With derived from VASP (r2SCAN) and from the RPA on formation and cohesion (on r2SCAN's orbitals), we obtain for gamma-CuBr a ΔEf(RPA) − ΔEf(DFT) of -0.12 eV atom⁻¹.